Computed values

## W (Im-3m), randomly placed Ru atoms on W sites, 12.0 per 100 lattice sites
LDA on PBEsol geometries results
electronic density of states at the Fermi energy, N(E$_{F}$): 0.73 states/(eV atom)

## titanium disilicide (Fddd, no. 70), Ni randomly substituted for Ti, defect-to-lattice-site ratio 11.9:100, corresponding to 36% of the titanium positions
DFT-PBEsol results
electronic density of states at the Fermi energy, N(E$_{F}$): 0.39 states/(eV atom)